According to HSE06 + SOC, the AlGaN (68.75% Al)/AlGaN (56.25% Al) heterojunction (substrate: AlN(0001)) has an electron barrier from the first layer into the second of -0.189 eV, a calculated first layer's gap of 4.797 eV and a calculated second layer's gap of 4.539 eV. At the r2SCAN meta-GGA level, IrO2 on AlGaN2(000-1) shows an interface energy of -2.16 J/m². According to r2SCAN+rVV10 with HSE06 band edges, the tetragonal CdSnP2(110)/tetragonal CuInSe2(110) heterointerface (remark: not checked against measurements) has a valence offset (film less substrate) of -0.07 eV and a conduction offset (film less substrate) of 0.38 eV. At the r2SCAN+rVV10 with HSE06 band edges level, RuAl(110)/ZrO2(101) (tetragonal zirconia type) shows an electron barrier of 1.81 eV.